Computed values

compound, space group, case, method, remark, result
HfSiO4, I41/amd, "pair made of a vacant O site and a F substitutional on O (Va_{O}–F_{O}), charge -2, Cs symmetry, atom: the defect's F, with 2 Hf, 1 O and 1 Si as neighbours", RPBE at r²SCAN's lattice, -, Einstein wavenumber ν̃_E in the stiffest direction with the remaining atoms held fixed 419 1/cm
"bare Ru(0001) surface versus a methylated amorphous SiO2 surface used to model SiOCH, with 2.8 Si-CH3 and 1.4 OH per nm²", -, "initial uptake of tricarbonyl(trimethylenemethane)ruthenium after the inhibitor butanal (100 Pa; a layer with a one-molecule gap in each cell wherever it stays), precursor pressure of 10 Pa", transition-state theory on rev-vdW-DF2//r²SCAN+rVV10 (no better than guessing on published processes), "this method missed its lab check on sticking probabilities; first steps on ideal surfaces, not a film's selectivity; one patch of a glass that a learned potential made; the slab may have a lower form; this approach missed its lab check on selectivity; uptake on Ru(0001) is rough; uptake on SiOCH may be too low", base-10 logarithm of the uptake rate on Ru(0001) relative to SiOCH at 150 °C 7.0
CH3CHC(O)CHCCHCHCH + O → CH3CHC(O)CHCCHCHC + OH reaction with all species adsorbed on Ru(0001), -, -, harmonic transition-state theory on optB88-vdW//rev-vdW-DF2, the same calculation in rev-vdW-DF2 missed its lab check on barriers, "lg(k_f/s⁻¹) at 200 °C, site-normalised, unit coverages -1.7; lg(k_f/s⁻¹) at 300 °C, site-normalised, unit coverages 0.9; lg(k_f/s⁻¹) at 400 °C, site-normalised, unit coverages 2.8; 300 °C reverse rate constant per site at unit coverages, log10(k/s⁻¹) 4.1"
scandium replacing gallium paired with a vacancy of nitrogen at the 180-degree domain wall on (10-10) in wurtzite GaN, -, "zigzag IDB*, defect charge +1 e, positions (0.333, 0.667, 0) and (-0.333, 0.333, 0) in fractions of the non-polar parent unit cell, 1 defect/99 Å² of domain wall, wall constrained to stay flat while moving", r²SCAN+rVV10, "not checked against measurements; uncorrected for its images' field, which can attract the wall", "overall barrier to wall passage through the defect, lower-barrier direction 3.852 eV; overall energy barrier for the domain wall to pass the defect, harder direction 3.867 eV"
aqueous oxidation of the Si-Si bond of SiH2(OH)-SiH2PH2 (a cluster model of phosphorus-doped silicon) by peracetic acid, -, "explicit solvation by 3 extra waters, 1 molar etchant, oxidation in more than one elementary step", LC-ωPBE-D3(BJ)/SMD//B3LYP-D4, this method missed its lab check, Gibbs energy of activation at 25 °C taken as the largest increase from the reactants or any preceding minimum 100.0 kJ/mol; log10 of the Eyring rate constant per bond (s⁻¹) at 25 °C and 1 M etchant -4.7
gas-phase reaction OCHCHCO → CHCHO + CO, -, -, rev-vdW-DF2//PBE0-D3(BJ), "not checked against measurements; a species has a lower, rearranged form", ΔH_rxn at 298 K 350.5 kJ/mol
CH2 adsorbed on δ-Ni2Si(100) (b < a < c setting) with Ni termination, -, -, rev-vdW-DF2, this method missed its lab check, E_form using CH4 gas and H2 gas as references 1.02 eV
gas-phase DEA reaction AlFBr + e⁻ → AlBr + F⁻, -, -, B2GP-PLYP-D3(BJ)//ωB97X-D3(BJ), not checked against measurements, thermochemical threshold at 0 K 1.30 eV
"HfO2, tetragonal, S.G. P42/nmc, 6.25% of cation sites occupied by Ti", -, "on a (111) polar-phase template at +1% epitaxial strain, in its own energetically favored orientation, one Hf30Ti2O64 quasirandom configuration", r²SCAN+rVV10, "the tetragonal cell is distorted, and is tetragonal only on average", effective number of nearest neighbors of Ti 4.9; average bond distance of Ti to its bonded neighbors 1.927 Å; effective number of nearest neighbors of Hf 6.4; average bond distance of Hf to its bonded neighbors 2.121 Å; effective number of nearest neighbors of O 3.2; average bond distance of O to its bonded neighbors 2.107 Å
the gas-phase dissociative ionization e⁻ + IrCl2(OH) → IrCl(OH)⁺ + Cl + 2 e⁻, -, -, B2GP-PLYP-D3(BJ)//ωB97X-D3(BJ), "not checked against measurements; includes a large, rough spin-orbit shift; a ground state's spin is unsure", thermochemical threshold at 0 K 12.16 eV
BN, F-43m, "C on B's site, charge 0, spin 1/2, about C3v symmetry, nucleus: B with 4 N at 1.49 to 1.58 Å, 2.82 Å from the atom with the most spin, mean of 3 alike", HSE06, this charge is never the stable one; in a test radical the isotropic part was over 25% off the all-electron value, ¹¹B isotropic HFCC -6.52 MHz; A_dip(¹¹B) (A∥ = A_iso + 2A_dip) 1.19 MHz
Mn at the Σ19 (116)[1-10] symmetric tilt grain boundary in bcc Mo, -, "substituting for Mo, 1.63 solute atoms per nm²", r²SCAN, the functionals differ on the solute's moment, local magnetic moment on the Mn solute 2.13 Bohr magnetons